Calculated properties

HfNbV₂O₈ (space group C2/m), ferromagnetically ordered by DFT (PBE) → magnetic moment per atom 0.2 μB/atom